We ran HSE06 on r²SCAN geometries on an O atom (bonded to 1 In and 3 Zn; 2.98 Å from the defect) at interstitial H (charge -1; as H on metal; nearest metals Zn at 1.6 Å, In at 2.0 Å, Zn at 2.7 Å, Zn at 2.8 Å and Zn at 3.1 Å) in amorphous In-Ga-Zn oxide (In:Ga:Zn = 4:2:3) (remark: such values missed their lab check; a learned potential made the glass; usually not the lowest form at this charge; includes a lasting rearrangement of the glass) and found that its ¹⁷O QCC (C_Q) is -2.32 MHz.